Computed values

According to MS-B86bl, GdIr2Ga2 (I4/mmm) (-2% uniaxial strain along [001]) has a volume per atom of 18 Å³/atom.